Within r2SCAN, Co diffusion along the Σ9 (221)[1-10] symmetric tilt grain boundary in fcc Cu (remark: this method missed its lab check) is found to have an energy difference between substitutional Co and the most stable state of Co there of 0.00 eV, an energy of the Co–vacancy pair on the Cu lattice sites above the Co ground-state configuration there of 0.65 eV and an energy of the Co interstitial/interstitialcy relative to the lowest-energy Co configuration there of 0.96 eV.